Computed values

At the ωB97X-D3(BJ) level, the transition state of the gas-phase oxidative addition Rh(hfac)(CO)2 + HCl → RhH(hfac)Cl(CO)2 (singlet path; hfac: hexafluoroacetylacetonate) shows a Cl···H separation in the bond undergoing cleavage of 1.61 Å, a bond order (Mayer) of the Cl–H bond undergoing cleavage of 0.44, a forming Rh–Cl bond length of 2.42 Å, a Mayer bond order of the forming Rh-Cl bond of 0.63, a forming Rh–H bond length of 1.63 Å and a Mayer bond order of the forming Rh-H bond of 0.53.